MgNb on amorphous SiO2 was studied in DFT-r2SCAN (remark: a learned potential made the glass), where its unrelaxed interfacial separation energy per unit area equals 1.371 J/m².